Simulation summary

Compound & Symmetry & Case & Method & Remark & Result & lab value \\
\hline
CaPtGe & Imm2 & (100) surface, 10.8 Å film & hybrid DFT (HSE06) & doubtful: it includes the strain energy of another functional's geometry & E_surf 1.10 J/m^2 & - \\
InP & - & Ir dopant on an In site (Ir_In), 1 in 16 & revTPSS & doubtful: the moment doesn't fit the electron count, so bands are partly filled on this k-mesh & calculated maximum gap around the Fermi energy 0.274 eV; calculated gap between the highest occupied and lowest unoccupied levels 0.000 eV & undoped InP (cubic (-43m), F-43m): band gap 1.35 eV \\
In2GeTe(110) surface & I-42d, No. 122 & 4.5 Å film & hybrid DFT (HSE06) & - & VBM depth below vacuum 5.30 eV & - \\
SrSc2TiO6 & Pmn2_1, No. 31 & neutral H interstitial (H_i), 40-atom cell & DFT-PBEsol & - & total spin magnetic moment of the cell 1 μ_B; largest single-site spin moment (m_max) 0.481 μ_B & - \\
Au2AgZn(10-10) surface & R-3m, No. 166 & 8.4 Å film & HISS & - & calculated E_gap 0.00 eV & - \\
D019 Fe3Ga(10-10) surface & P6_3/mmc, No. 194 & 13.2 Å film & DFT-PBEsol & - & average nearest-neighbor distance ⟨dNN⟩ 2.443 angstrom; vertical distance between the film's topmost and bottommost nuclei 11.79 angstrom; minimum distance between any two atoms 2.341 angstrom & - \\
Ru2Cl5I & Amm2, No. 38 & - & r²SCAN+rVV10 & - & N(E) within ~0.4 eV of EF 0.666 states/eV per atom & - \\
Li2O & P42/mnm & N substituting for O, 1 in 8 & DFT (LDA) & - & substitution energy 5.95 eV & - \\